| Formula | Symmetry | System | Method | Remark | Result |
|---|---|---|---|---|---|
| ScAu3Al2 | P4/mmm | - | PET-MAD-S 1.6 (machine-learned potential) | - | elastic modulus C44 38.15 GPa; isotropic Poisson ratio (VRH) 0.398 |
| In3ZnSbTe4 | P1, No. 1 | constrained to the ZnIn3AsTe4 lattice | PET-OMat-S+D3(BJ) (machine-learned potential) | without LO-TO splitting | highest phonon wavenumber at q = 0 (without LO–TO splitting) 198 cm⁻¹ |
| CuPtSr | P-6m2, No. 187 | constrained to the SrPtZn lattice | GGA-PBEsol | - | DOS near EF (about ±0.2 eV) 0.386 states/eV per atom; mean magnitude of the group velocity on the Fermi surface 6.608 10⁵ m/s; intraband plasma frequency ωp (isotropic average) 4.491 eV; free-carrier plasma energy in the ab plane 4.982 eV; free-carrier plasma energy in the c direction 3.298 eV; ⟨ρλ⟩ (orientational average) 17.16 10⁻¹⁶ Ω m² |
| Cu2Lu2Sr2Se3S3 | Cm, No. 8 | -1.5% [010] uniaxial strain | HSE03+SOC | - | computed energy band gap 1.74 eV |